First-principles data

Si(110), with one H on each top Si atom, after replacing 2.4 H per nm² by Cl, reaction H(surface) + HCl(g) → Cl(surface) + H2(g), 1.25 nm² cell by HSE06//r²SCAN+rVV10 (remark: r2SCAN+rVV10 missed its lab check on metals) => mean reaction energy (from zero up to this coverage) -0.61 eV, mean reaction energy (from 0.8 per nm² up to this coverage) -0.60 eV
O-covered Al(100) at a coverage of 0.8 O atoms/nm², starting from the clean surface, reaction 1/2 O2(g) → O(surface), 1.27 nm² cell by rev-vdW-DF2//r²SCAN+rVV10 (remark: r2SCAN+rVV10 missed its lab check; a rebuilt layer, which a real surface needn't reach) => mean reaction energy (from zero up to this coverage) -4.20 eV